Calculated properties

Formula	System	Method	Remark	Result
amorphous InGaZnO4	Ga atom (bonded to 4 O; to 5 O without the defect; 3.98 Å from the defect) at an O vacancy holding two H (charge 0; as two H on metals; the missing O was bonded to 3 In and 1 Zn; nearest metals In at 1.8 Å, Zn at 2.0 Å, In at 2.2 Å, In at 2.6 Å and Ga at 3.5 Å)	DFT (r2SCAN)	such values missed their lab check; a learned potential made the glass; includes a lasting rearrangement of the glass; the sign means little, as η is near 1	⁷¹Ga QCC (C_Q) -19.7 MHz; quadrupolar asymmetry parameter ηQ 0.90
amorphous Ga-Zn oxide (Ga:Zn = 1:1)	Ga atom (bonded to 5 O at 1.91 to 2.01 Å), defect-free, quenched sample 2	HSE06 on r2SCAN geometries	such values missed their lab check; a learned potential made the glass	⁷¹Ga QCC (C_Q) -21.3 MHz
amorphous In-Ga oxide (In:Ga = 1:5)	Ga atom (bonded to 4 O; 3.42 Å from the defect) at interstitial H (charge -1; as H on metal; nearest metals Ga at 1.6 Å, Ga at 2.6 Å, Ga at 3.1 Å, Ga at 3.2 Å and Ga at 3.3 Å)	HSE06 on r2SCAN geometries	such values missed their lab check; a learned potential made the glass; usually not the lowest form at this charge; the sign means little, as η is near 1	⁷¹Ga QCC (C_Q) 21.1 MHz
a-GaZnO (Ga:Zn = 5:1)	Ga atom (bonded to 5 O at 1.86 to 2.02 Å), defect-free, melt-quenched sample 1	LAK on r2SCAN geometries	such values missed their lab check; a learned potential made the glass	⁷¹Ga QCC (C_Q) 15.2 MHz
amorphous oxide with a metal composition of In:Ga:Zn = 4:2:3	Ga atom (bonded to 4 O; 3.98 Å from the defect) at interstitial H (charge +1; as a hydroxyl; nearest metals Zn at 2.5 Å, Zn at 2.5 Å, In at 2.5 Å, Ga at 2.8 Å and Ga at 2.8 Å)	DFT (r2SCAN)	such values missed their lab check; a learned potential made the glass	⁷¹Ga QCC (C_Q) 16.3 MHz; quadrupolar asymmetry parameter ηQ 0.44
amorphous Ga2O3	Ga atom (bonded to 4 O at 1.82 to 1.85 Å), defect-free, melt-quenched sample 3	DFT (r2SCAN)	such values missed their lab check; a learned potential made the glass; the sign means little, as η is near 1	⁷¹Ga QCC (C_Q) 2.8 MHz; quadrupolar asymmetry parameter ηQ 0.98
amorphous oxide with a metal composition of In:Ga:Zn = 4:1:1	Ga atom (bonded to 5 O at 1.86 to 2.13 Å) (the higher in coupling of 2 such), defect-free, melt-quenched sample 4	HSE06 on r2SCAN geometries	such values missed their lab check; a learned potential made the glass; the sign means little, as η is near 1	⁷¹Ga QCC (C_Q) 9.5 MHz
amorphous oxide with a metal composition of In:Ga:Zn = 1:3:2	Ga atom (bonded to 4 O; 3.58 Å from the defect) at an O vacancy holding two H (charge 0; as two H on metals; the missing O was bonded to 2 Ga and 1 Zn; nearest metals Ga at 1.7 Å, Zn at 2.0 Å, Ga at 2.0 Å, Ga at 3.1 Å and In at 3.4 Å)	LAK on r2SCAN geometries	such values missed their lab check; a learned potential made the glass	⁷¹Ga QCC (C_Q) 15.5 MHz
amorphous oxide with a metal composition of In:Ga:Zn = 3:1:1	Ga atom (bonded to 5 O; to 4 O without the defect; 3.80 Å from the defect) at an O vacancy (charge +2; the missing O was bonded to 2 In and 1 Zn; nearest metals In at 2.6 Å, In at 2.6 Å, Zn at 2.9 Å, Ga at 3.1 Å and In at 3.5 Å)	LAK on r2SCAN geometries	such values missed their lab check; a learned potential made the glass; includes a lasting rearrangement of the glass	⁷¹Ga QCC (C_Q) 16.3 MHz
amorphous oxide with a metal composition of In:Ga:Zn = 2:1:1	Ga atom (bonded to 4 O; 2.43 Å from the defect) at interstitial H (charge +1; as a hydroxyl; nearest metals Zn at 2.3 Å, Ga at 2.4 Å, Zn at 2.9 Å, Zn at 3.0 Å and In at 3.0 Å)	HSE06 on r2SCAN geometries	such values missed their lab check; a learned potential made the glass; the structure isn't a minimum in HSE06; the sign means little, as η is near 1	⁷¹Ga QCC (C_Q) -10.7 MHz
amorphous oxide with a metal composition of In:Ga:Zn = 3:1:2	Ga atom (bonded to 5 O; 2.38 Å from the defect) at an O vacancy holding one H (charge -1; as H on metal; the missing O was bonded to 2 In and 1 Ga; nearest metals In at 2.0 Å, In at 2.3 Å, Ga at 2.4 Å, Ga at 3.0 Å and Zn at 3.5 Å)	HSE06 on r2SCAN geometries	such values missed their lab check; a learned potential made the glass; metals trap two of the electrons, and in HSE06 such forms are almost never as stable as charge +1	⁷¹Ga QCC (C_Q) 21.8 MHz
amorphous oxide with a metal composition of In:Ga:Zn = 5:1:3	Ga atom (bonded to 4 O at 1.84 to 1.85 Å), defect-free, melt-quenched sample 1	LAK on r2SCAN geometries	such values missed their lab check; a learned potential made the glass	⁷¹Ga QCC (C_Q) 17.6 MHz
a-GaZnO (Ga:Zn = 2:1)	Ga atom (bonded to 5 O at 1.91 to 1.99 Å), defect-free, melt-quenched sample 2	r2SCAN with semicore states	such values missed their lab check; a learned potential made the glass; the sign means little, as η is near 1	⁷¹Ga QCC (C_Q) -10.8 MHz
amorphous In-Ga-Zn oxide (In:Ga:Zn = 2:2:1)	Ga atom (bonded to 4 O at 1.80 to 1.86 Å), defect-free, quenched sample 6	DFT (r2SCAN)	such values missed their lab check; a learned potential made the glass	⁷¹Ga QCC (C_Q) -16.5 MHz; quadrupolar asymmetry parameter ηQ 0.72
a-InGaO (In:Ga = 3:1)	Ga atom (bonded to 4 O at 1.84 to 1.93 Å), defect-free, melt-quenched sample 3	DFT (r2SCAN)	such values missed their lab check; a learned potential made the glass	⁷¹Ga QCC (C_Q) -21.2 MHz; quadrupolar asymmetry parameter ηQ 0.29
amorphous In-Ga-Zn oxide (In:Ga:Zn = 10:1:1)	Ga atom (bonded to 4 O; 3.41 Å from the defect) at an O vacancy (charge 0; the missing O was bonded to 4 In; nearest metals In at 1.7 Å, In at 2.3 Å, In at 2.6 Å, In at 2.7 Å and Ga at 3.4 Å)	HSE06 on r2SCAN geometries	such values missed their lab check; a learned potential made the glass; it may ionize in a larger cell	⁷¹Ga QCC (C_Q) 10.4 MHz
amorphous oxide with a metal composition of In:Ga:Zn = 1:1:2	Ga atom (bonded to 4 O at 1.81 to 1.90 Å), defect-free, melt-quenched sample 2	LAK on r2SCAN geometries	such values missed their lab check; a learned potential made the glass	⁷¹Ga QCC (C_Q) -23.3 MHz
amorphous Ga-Zn oxide (Ga:Zn = 1:5)	Ga atom (with a share of the trapped electrons; neighbours O at 1.83, 1.89 and 1.90 Å; nearest metal Zn at 2.60 Å; 1.55 Å from the defect) at an O vacancy (charge 0; the missing O was bonded to 1 Ga and 2 Zn; nearest metals Ga at 1.6 Å, Zn at 1.6 Å, Zn at 1.7 Å, Zn at 3.2 Å and Ga at 3.3 Å)	LAK on r2SCAN geometries	such values missed their lab check; a learned potential made the glass	⁷¹Ga QCC (C_Q) -15.4 MHz; quadrupolar asymmetry parameter ηQ 0.04
amorphous In-Ga-Zn oxide (In:Ga:Zn = 1:2:1)	Ga atom (bonded to 5 O; 2.33 Å from the defect) at an O vacancy holding one H (charge +1; as H on metal; the missing O was bonded to 3 Ga; nearest metals Ga at 1.9 Å, Ga at 2.3 Å, Ga at 2.3 Å, Zn at 2.5 Å and Ga at 3.4 Å)	HSE06 on r2SCAN geometries	such values missed their lab check; a learned potential made the glass	⁷¹Ga QCC (C_Q) -16.4 MHz
a-InGaO (In:Ga = 1:2)	Ga atom (bonded to 5 O at 1.86 to 2.02 Å), defect-free, melt-quenched sample 1	r2SCAN with semicore states	such values missed their lab check; a learned potential made the glass	⁷¹Ga QCC (C_Q) 16.2 MHz